According to DFT-PBEsol, the band of the Si-O stretch of OH bonded to Si (one mode per cell) at the reacting site after the step O-H* + SiPh(OMe)3 → O-SiPh(OMe)2* + MeOH on amorphous SiO2 surface carrying 4.1 × 10¹⁴ OH/cm² (cell area 1.5 nm²) (remark: such values missed their lab check in r2SCAN+rVV10; one small patch, and a learned potential made the glass; the product may have lower forms) has a harmonic wavenumber of 951 cm-1.